Computed values

Task: estimate the r2SCAN+rVV10//rev-vdW-DF2 result for the reaction Si2H6* → SiH3SiH2* + H* on Ru(0001) precovered with 1.9 acac per nm² (1.59 nm² cell, acac: acetylacetonate) (remark: the same calculation in rev-vdW-DF2 missed its lab check on clean surfaces' barriers).
Answer: transition-state level on the energy profile, with the gas-phase reactant as zero -5.36 eV

Task: estimate the optB88-vdW//rev-vdW-DF2 result for the bond-breaking step HCOOH* → COOH* + hydrogen adatom on rhodium (111) with a preadsorbed CH2CHCH2 density of 3.0 nm⁻² (periodic surface cell of 1.01 square nanometres) (remark: the same calculation in rev-vdW-DF2 missed its lab check on clean surfaces' barriers; any barrier to entering the layer is left out).
Answer: transition-state level on the energy profile, with the gas-phase reactant as zero -0.28 eV

Q: What does optB88-vdW//rev-vdW-DF2 give for the reaction MoH2Cp2* → MoH2(cyclo[CCHCHCHCH])(Cp)* + H* on Mo(110) precovered with 11.4 H per nm² (periodic surface cell of 1.75 square nanometres) (remark: the same calculation in rev-vdW-DF2 missed its lab check on clean surfaces' barriers; the barrier may be far too high, as the path may not begin at the reactant's lowest pose)?
A: The transition-state level on the energy profile, with the gas-phase reactant as zero is -2.20 eV.